DFT results

crystal  space group  method  result
CdIn2SnAs3P  Cc, no. 9  DFT-r2SCAN  formation energy -0.27 eV/atom
MgZnS2  P3m1  DFT-PBEsol  electron effective mass 0.20 m_e
Sr2NiH4  I4/mmm, no. 139  DFT-PBEsol  lowest optical phonon at the zone centre (negative if imaginary) 98.78 cm⁻¹
CuZnAlSe3  Cm  SevenNet-l3i5 (machine-learned potential)  formation energy -0.66 eV/atom